| Formula | System | Functional | Remark | Result |
|---|---|---|---|---|
| shorted metal-ferroelectric-metal structure of Pca2_1 Hf0.5Zr0.5O2(001) with W(110) as top and bottom electrodes | 8 cation planes thick, ordered alloy, bcc W strained to fit the film, abrupt single-domain model, polarization counted from cubic fluorite, with 1/2 O removed for each outermost cation at its top interface, at the bottom electrode | r2SCAN+rVV10 | this method missed its lab check; includes any change in the interface's bonding | switching-induced shift of the electron injection barrier (P away from minus toward the electrode) -0.39 eV; n-type SBH difference between polarization states (away from minus toward the electrode, scaled to large film thickness) -0.39 eV; screening length λ_eff -0.032 Å |
| ferroelectric Pca2_1 ZrO2(001) film sandwiched between Ta-terminated TaC(111) electrodes under short-circuit conditions | 8 cation planes thick, rock-salt TaC strained to fit the film, abrupt single-domain model, polarization counted from cubic fluorite | PBEsol with a finer k-mesh on r2SCAN+rVV10 geometries | the same calculation in r2SCAN+rVV10 missed its lab check; includes any change in the interface's bonding | switching-induced shift of the electron injection barrier (P away from minus toward the electrode) -0.52 eV |
| shorted metal-ferroelectric-metal structure of Pca2_1 Hf0.5Zr0.5O2(001) with Mo(110) as top and bottom electrodes | 8 cation planes thick, ordered alloy, bcc Mo strained to fit the film, abrupt single-domain model, polarization counted from cubic fluorite, with Nb in place of all the outermost cations and 1/2 O added for each outermost cation at its top interface, at the bottom electrode | PBEsol with a finer k-mesh on r2SCAN+rVV10 geometries | the same calculation in r2SCAN+rVV10 missed its lab check; includes any change in the interface's bonding | switching-induced shift of the electron injection barrier (P away from minus toward the electrode) 0.18 eV |
| MFM capacitor at 0 V (ferroelectric: tetragonal P4mm PbTiO3 (001), both electrodes: Pt (001)) | 21 cation planes thick, ending in TiO2, fcc Pt strained to fit the film, abrupt single-domain model | RPBE on r2SCAN+rVV10 geometries | the same calculation in r2SCAN+rVV10 missed its lab check; a band edge may be pinned at the Fermi level; includes any change in the interface's bonding | switching-induced shift of the electron injection barrier (P away from minus toward the electrode) 0.46 eV |
| SrRuO3(001)/wz-AlN(0001)/SrRuO3(001) heterostructure in short circuit with RuO2 electrode termination at both interfaces | 8 cation planes thick, cubic perovskite SrRuO3 strained to fit the film, single domain | PBEsol with a finer k-mesh on r2SCAN+rVV10 geometries | the same calculation in r2SCAN+rVV10 missed its lab check; an electrode reconstructed; an interface reacted; sensitive to spin; includes any change in the interface's bonding | switching-induced shift of the electron injection barrier (P away from minus toward the electrode) 0.75 eV |
| ferroelectric Pca2_1 HfO2(001) film sandwiched between O-terminated RuO2(100) electrodes under short-circuit conditions | 8 cation planes thick, rutile RuO2 strained to fit the film, abrupt single-domain model, polarization counted from cubic fluorite | PBEsol on r2SCAN+rVV10 geometries | the same calculation in r2SCAN+rVV10 missed its lab check; an electrode reconstructed; sensitive to spin; includes any change in the interface's bonding | switching-induced shift of the electron injection barrier (P away from minus toward the electrode) 1.55 eV |
| a shorted capacitor of wurtzite AlN (0001) between Al(110) electrodes | 8 cation planes thick, fcc Al strained to fit the film, abrupt single-domain model | PBEsol on r2SCAN+rVV10 geometries | the same calculation in r2SCAN+rVV10 missed its lab check; includes any change in the interface's bonding | switching-induced shift of the electron injection barrier (P away from minus toward the electrode) -0.04 eV |
| CoSi2/Al0.75Y0.25N/CoSi2 stack in short circuit ((0001)-oriented wurtzite film, Si-terminated (111) electrodes) | 8 cation planes thick, ordered alloy with zigzag chains of the rarer cation, fluorite-type CoSi2 strained to fit the film, abrupt single-domain model | r2SCAN+rVV10 | this method missed its lab check; an electrode reconstructed; includes any change in the interface's bonding | switching-induced shift of the electron injection barrier (P away from minus toward the electrode) -0.58 eV; n-type SBH difference between polarization states (away from minus toward the electrode, scaled to large film thickness) -0.56 eV; screening length λ_eff -0.022 Å |